DFT results

- tin tantalum vanadium sulfide (SnTaVS6) in Cm: HSE06+D3(BJ) largest atomic spin magnetic moment 1.773 μ_B
- PtMn in P4/mmm: HSE06 largest atomic spin magnetic moment 4.258 μ_B [experimental value: ordered moment 4.3 μB (for Mn, neutron diffraction)]
- manganese zirconium sulfide (Mn2Zr3S8) in C2/m: r2SCAN largest atomic spin magnetic moment 4.372 μ_B
- Fe2PVO7, (010) slab, ~8 Å thick ({11-20} of the parent hexagonal lattice), outermost O replaced by S: PBEsol largest atomic spin magnetic moment 3.349 μ_B
- BaMoF6 in R-3m, (11-20) surface, 11.2 Å film: HSE06 largest atomic spin magnetic moment 1.270 μ_B
- scheelite strontium tungsten oxide in I41/a, Sr-site Lu, x_Lu = 25%: DD-PBE0 (remark: doubtful: differences from other cells or methods may come from unequal k-meshes, smearings or other settings) largest atomic spin magnetic moment 0.697 μ_B
- gallium aluminum nitride (GaAl2N3) in I-4m2, neutral Ga-on-N antisite defect (next to 2 Al and 2 Ga), 54-atom host supercell: r2SCAN (remark: doubtful) largest atomic spin magnetic moment 0.340 μ_B
- double perovskite barium holmium niobate: HISS largest atomic spin magnetic moment 3.934 μ_B